Calculated properties

Al2FeVHf2 (Amm2, #38) by r2SCAN → magnetic moment 0.3 μB/atom
Ti4CeLaNa2O12 (C2, #5) by r²SCAN+U → magnetic moment 0.1 μB/atom
MnLaCsCl6 (P312, #149) by r²SCAN+U+rVV10 → magnetic moment 0.6 μB/atom
TiInCuTe3 (Cmcm, #63) by r²SCAN+rVV10 → magnetic moment 0.0 μB/atom
CuZrY2 (P4/mmm, #123) by r2SCAN → magnetic moment 0.0 μB/atom
Cs2KGdBr6 (Fm-3m) by r²SCAN+rVV10 → magnetic moment 0.7 μB/atom
Cr8WNb3 (P3m1, #156) by r2SCAN → magnetic moment 0.0 μB/atom
InSc2Y (I-4m2, #119) by r2SCAN → magnetic moment 0.5 μB/atom